DFT results

Task: estimate the PBEsol result for a (110) slab of FeHfSe (space group F-43m) (10.1 Å slab) (remark: doubtful).
Answer: surface energy γ 1.62 J/m^2

Q: What does r2SCAN give for a (11-20) slab of alpha-NaFeO2-type BiKS<sub>2</sub> (10.2 Å slab)?
A: The surface energy γ is 0.49 J/m^2.